Calculated properties

Q: What does LDA give for γ-Nb4N3 (I4/mmm)?
A: The density of states N(E) averaged over approximately E_F ± 0.4 eV is 0.406 states/eV per atom.